DFT results

ordered CdSn0.5Si0.5N2 (space group Pc) was studied in PBE, where its average distance from the Cd site to its 4 nearest neighbors equals 2.307 Å.
Within rev-vdW-DF2, ordered W0.5Mo0.5Te2 (space group P-6m2) is found to have an elastic constant C33 of 46.99 GPa, an elastic constant C44 of 20.90 GPa and a ν (Hill average) of 0.185.